DFT results

* ScGaAlN3 (P3m1), (11-20) surface, 6.1 Å film: GGA-PBE ionization energy 4.34 eV
* Bi3SbTe6 (Cm), isolated sheet, 3-layer-thick film: r²SCAN+D3(BJ) (remark: doubtful) ionization energy 5.15 eV
* LiNbS3 (R3c), (11-20) surface, 9.5 Å film: DFT-LDA ionization energy 6.46 eV
* Bi2AuAgSr2 (P-6m2), (11-20)-oriented surface, 9.8 Å thick film: GGA-PBE ionization energy 3.82 eV
* wurtzite SiGe (P63mc), (10-10)-oriented surface, hydrogen-terminated film, 6.8 Å thick: SCAN ionization energy 4.75 eV
* AuLi3H4O4 (Cm), isolated sheet, layer count 1: DFT-LDA (remark: doubtful) ionization energy 4.07 eV
* theta-alumina, (001)-oriented surface, 16.4 Å thick film: DFT-LDA ionization energy 6.97 eV
* gallium selenide, isolated sheet: DFT-LDA ionization energy 5.92 eV
* wolframite-type scandium tantalate (P2/c), (010)-oriented surface, 17.0 Å thick film: r2SCAN meta-GGA ionization energy 7.29 eV
* Li2O (Fm-3m), (110) surface, 4.9 Å film: PW91 ionization energy 4.73 eV
* SnSSe (C2/m), isolated sheet, 2-layer-thick film: PBE+D3(BJ) ionization energy 6.14 eV
* Zn5S2Se3 (I-4m2), (100)-oriented surface, 4.0 Å thick film: GGA-PBE ionization energy 5.83 eV
* Cr2Br5Cl, isolated sheet: GGA-PBE (remark: doubtful) ionization energy 6.23 eV
* HZO (Pc), (010)-oriented surface, 5.0 Å thick film: DFT-LDA ionization energy 7.53 eV
* zirconia (P42/nmc), (100)-oriented surface, 9.0 Å thick film: GGA-PBE ionization energy 5.11 eV
* SnSi2Ge3 (I-4m2), (100)-oriented surface, hydrogen-terminated film, 4.1 Å thick: r2SCAN meta-GGA ionization energy 4.79 eV